First-principles data

crystal; space group; case; method; remark; result
aqueous [Co(C2H3N)(H2O)5]²⁺; -; "octahedral, quartet, ligand bound by 1 N; ligand, in any protonation state: acetonitrile"; B3LYP-D4/C-PCM with no outer waters; -; highest harmonic vibrational frequency 3828 1/cm
gas-phase reaction SeCl(NHtBu) → SeCl + NHtBu; -; -; PBE0-D3(BJ); not checked against measurements; "bond dissociation enthalpy at 298 K 247.7 kJ/mol; entropy of reaction at 298 K and 1 bar 168 J/(mol K)"
clean AlAs (110); -; reaction Sn (adatom) + Al (top layer) → Sn (top layer) + Al (adatom) (an adatom's exchange into the top layer), surface supercell of 1.36 nm²; RPBE//r2SCAN+rVV10; not checked against measurements; reaction energy, E(products) − E(reactants) 0.63 eV
4H-silicon carbide; -; O interstitial complexed with C-site Cl (O_i–Cl_C), 4H polytype, charge 0, spin 1/2, on the quasi-cubic site of C, about Cs symmetry, nucleus: Cl with 2 Si at 2.10 to 2.21 Å and 1 O at 2.29 Å, part of the defect, 2.21 Å from the atom with the most spin; DFT-HSE06; "the isotropic part lacks core polarization; in a test radical the isotropic part was over 25% off the all-electron value"; "isotropic part of the ³⁵Cl hyperfine interaction 78.9 MHz; anisotropic ³⁵Cl hyperfine parameter b (A∥ = a + 2b) 0.59 MHz"
a-InGaZnO4; -; In atom (bonded to 5 O at 2.06 to 2.26 Å), quenched structure 7, no defects; DFT-r2SCAN; "such values missed their lab check, which had only other elements; a learned potential made the glass; the sign means little, as η is near 1"; "quadrupole coupling constant C_Q of ¹¹⁵In 260 MHz; asymmetry ηQ of the quadrupole coupling tensor 0.90"
N_O in amorphous In-Ga-Zn-O (In:Ga:Zn = 5:1:3); -; parent site O, CN = 4: Zn (2.10 Å), In (2.10, 2.12, 2.33 Å); DFT-r2SCAN; "a learned potential made the glass; not checked against measurements, and a related check on crystals missed; one site in one model"; "reaction energy for filling the oxygen vacancy with ½N2 (charge state 0 → -1, Fermi level at the CBM, negative if favorable) 0.81 eV; reaction energy for filling the oxygen vacancy with ½N2 (charge state +2 → -1, Fermi level at the CBM, negative if favorable) 1.82 eV"
amorphous Si3N4 with 4.3 NH2 and 4.3 NH per nm²; -; "tricarbonyl(trimethylenemethane)ruthenium adsorbed on a full inhibitor layer of 2,2,6,6-tetramethyl-3,5-heptanedione (enol) (bound by Hthd + NH2* → C11H19O2* + NH3; 1.7 per nm²), less one molecule per cell,, 1.16 nm² cell, gas at 10 Pa"; transition-state theory on r2SCAN+rVV10; "not checked against measurements; one patch of a glass that a learned potential made; the reference layer relaxed to a lower form; the slab has a lower form; with estimated vibrations"; base-10 logarithm of the equilibrium fractional coverage of the intact adsorbate at 250 °C, without reactions -7.1
Zr substituting for one Ni atom at a depth of 1.7 Å in Ni/Si-terminated NiSi(111); -; zirconium atom shifts off its nominal site on relaxing, crystal axes b < a < c; rev-vdW-DF2; "this method missed its lab check on pure metals; a whole plane shifted sideways, so it may depend on the slab's size; metastable, as a structure with a displaced host atom lies lower"; Zr-for-Ni substitutional energy E_subst (reference states: pure solid Zr, pure ferromagnetic solid Ni) 0.66 eV
Al; Fm-3m; step along [011] on the (100) surface, unreconstructed, one layer high; r2SCAN+rVV10 on rescaled PBEsol geometries; "not checked against measurements; not converged with the slab's thickness or the k-mesh; not resolved from the numerical error"; prefactor A of the repulsive energy per unit length A/w² between steps a distance w apart -60 meV Å
zinc-blende AlAs; F-43m; Si on Al's site, charge +1, no free-carrier scattering, 1e20 defects/cm³; PBEsol (partly with r2SCAN force constants) + T-matrix and Boltzmann transport; "the same calculation in r2SCAN missed its lab check on dopants that give free carriers; the defect's scattering is probably a little low"; phonon thermal conductivity at room temperature with defect-induced force-constant changes but no mass difference 57.1 W/m-K
formation of Nb(CH3)3Cl and SiH3Cl from Nb(CH3)3Cl2 and SiH3 via gas-phase abstraction; -; -; r2SCAN-D4 on a saddle from the learned potential OrbMol-v2; "not checked against measurements; DFT didn't confirm this saddle"; doublet transition-state energy without ZPE, relative to the free reactants -48.2 kJ/mol
amorphous GaZnO_x (Ga/Zn = 5/1); -; "14 O atoms (those within 4 Å of the defect) at an O vacancy holding one H (charge -1; as H on metal; the missing O was bonded to 3 Ga; nearest metals Ga at 1.6 Å, Ga at 1.8 Å, Ga at 2.1 Å, Ga at 3.4 Å and Ga at 3.4 Å)"; DFT-r2SCAN; "not checked against measurements; a learned potential made the glass; metals trap two of the electrons, and in HSE06 such forms are almost never as stable as charge +1; without the cell's charged background, about 0.2 eV higher per unit of positive charge"; site-averaged initial-state O 1s CLBE shift relative to the same sites without the defect -0.16 eV